First-principles data

Compound, Space group, Method, Remark, Electron effective mass [mₑ]
rhombohedral InBiS2, R3m, r2SCAN, -, 0.45
rhombohedral BeHgZn3S5, R3m, HSE06, -, 0.24
Zn6S2Te3Se, P1, HSE06, -, 0.14
monoclinic In2ZnZrN4, Pm, HSE06, -, 0.23
trigonal KGeO6I, P312, OFR2, -, 0.61
trigonal Mg2Pb2SSe3, P3m1, HISS, -, 0.63
KCaBN2, I-4m2, LDA, -, 0.51
rhombohedral Ba2AuP, R-3m, LDA, -, 0.27
monoclinic LiAlS2O8, C2/m, PBEsol, -, 0.59
Rb3GaP2O8, C2/m, MGGAC, -, 0.52
tetragonal MgHgSn2P4, I-4, LDA, -, 0.06
monoclinic In2Ga2Se2STe, Cm, LDA, -, 0.09
rhombohedral SrCaBiSbO6, R3, r2SCAN, -, 0.54
tetragonal Ag2WTe4, I-42m, LDA, doubtful, 0.40
MgCdSeS, Cc, PBEsol, -, 0.17
monoclinic Cs2TlInI4, P2/m, mTASK, -, 0.72
triclinic ZrTeSe2S2, P-1, r2SCAN, -, 0.19
CsNaGe2F6, Pm, r2SCAN+D3(BJ)-ATM+SOC, -, 0.98
MgGa2GeN4, I-42m, GLLB-SC, -, 0.22
tetragonal NaLiSeO4, I-4, PBEsol, -, 0.68
orthorhombic Li2SiSe3, Imm2, LDA, doubtful, 0.38
rhombohedral CsYTeSe, R3m, TASK, -, 0.60
orthorhombic Cd2PbS2Te, Imm2, TPSS, doubtful: it relaxed to a cell whose proportions differ from the given one's by over 8%, 0.36
trigonal CsNaPbF6, P312, r2SCAN+rVV10, -, 1.18
orthorhombic K5H4F, Immm, HLE17, -, 0.78
monoclinic As4Te4SeS, P2/m, r2SCAN+rVV10, -, 0.10
rhombohedral BaSr2W2O9, R3m, SOGGA11, -, 0.92
monoclinic SnTiO3, P21/m, rVV10, doubtful, 1.75
rhombohedral Sr2TeI2, R-3m, r2SCAN+rVV10, -, 0.62
BeCdGeS3O, P1, PBEsol, -, 0.24
orthorhombic CdHg2Zn3Te6, Pmm2, r2SCAN, -, 0.06
monoclinic RbNaZnS2, C2/c, optPBE-vdW, -, 0.27